DFT results

rhombohedral scandium monotelluride [R-3m, #166] / r2SCAN+rVV10 / E_form: -1.3 eV per atom
tetragonal GaCo3Fe8 [P4/mmm, #123] / r²SCAN / E_form: -0.1 eV per atom
monoclinic AlGaScN3 [Cc, #9] / r²SCAN / E_form: -1.4 eV per atom
monoclinic HoYO4 [Cm, #8] / r²SCAN / E_form: -3.3 eV per atom
Mg12Se2S21 [P3] / HSE06 / E_form: -1.0 eV per atom
rhombohedral Cu3LiGe2O6 [R-3c, #167] / r²SCAN / E_form: -1.4 eV per atom
rhombohedral Ti2Al2GeO9 [R-3c, #167] / r²SCAN / E_form: -2.9 eV per atom
hexagonal Hg2BaTe3 [P-62m, #189] / r2SCAN+rVV10 / E_form: -0.7 eV per atom
cubic CeCa6O8 [Fm-3m, #225] / HSE06 / E_form: -3.0 eV per atom
rhombohedral nickel(II) stannate [R3c, #161] / r2SCAN+U / E_form: -1.7 eV per atom
monoclinic In4Tl2GeSe8 [P2_1, #4] / r²SCAN / E_form: -0.6 eV per atom
orthorhombic PtBa2Si [Cmcm, #63] / r²SCAN / E_form: -0.7 eV per atom